Computed values

* YKCs₂As₂ (#72): r2SCAN+rVV10 shifted to the HSE06 gap static refractive index n(0) 2.41, electronic part of the relative permittivity (εel) 5.81, index of refraction at 589 nm 2.85, birefringence in the long-wavelength limit 0.154, Δn(589 nm) 0.318, absorption threshold for vertical transitions at α = 1 μm⁻¹ 1.94 eV